Calculated properties

| crystal | case | method | remark | interfacial N–Ta contact density (N in the film, Ta in the electrode) [per nm²] | shortest distance from a film nitrogen atom to an electrode tantalum atom [Å] | average N–Ta contact length (N in the film, Ta in the electrode) [Å] | interfacial Al–Ta contact density (Al in the film, Ta in the electrode) [per nm²] | shortest distance from a film aluminum atom to an electrode tantalum atom [Å] | average Al–Ta contact length (Al in the film, Ta in the electrode) [Å] |
|---|---|---|---|---|---|---|---|---|---|
| short-circuited Ta(111)/wurtzite Al$_{0.86}$B$_{0.14}$N(0001)/Ta(111) capacitor | 8 cation planes thick, ordered alloy with zigzag chains of the rarer cation, bcc Ta strained to fit the film, single domain, at the interface that the polarization points toward | r2SCAN+rVV10 | not checked against measurements; an electrode reconstructed; an interface reacted | 5.4 | 2.27 | 2.45 | 28.7 | 2.61 | 2.96 |